Simulation summary

HgCuRbF₆ [Imma, No. 74] by r2SCAN meta-GGA => calculated bandgap 1.14 eV
In₂SrBa [Pmm2, No. 25] by r2SCAN meta-GGA => calculated bandgap 0.00 eV
GaNiDy₃S₇ [P6₃, No. 173] by HSE06 hybrid DFT (remark: 4f levels left out) => calculated bandgap 2.85 eV
CoSeO4·5H2O [P-1] by HSE06 hybrid DFT => calculated bandgap 4.47 eV